Calculated properties

a shorted capacitor of polar (Pca21) Hf0.5Zr0.5O2 (111) between Ru(0001) electrodes, 6 cation planes thick, ordered alloy, hcp Ru strained to fit the film, abrupt single-domain model, polarization counted from cubic fluorite, with 1/2 O removed and 1/2 F added for each outermost cation at its top interface, polarized toward the top interface by LDA on r2SCAN+rVV10 geometries (remark: not checked against measurements; includes any change in the interface's reconstruction) -> energy change from the stoichiometric interface (relative to O2 and F2 at 0 K, uncorrected) -0.10 eV per O replaced